Simulation summary

Calculations on cubic RbCoF3 (rubidium cobalt fluoride) (Pm-3m, no. 221) with DFT (PBEsol) yield a spin moment of Co of 2.46 μB. As measured, RbCoF3 (phase not stated) has an ordered moment of 3 μB (for Co, 4.2 K).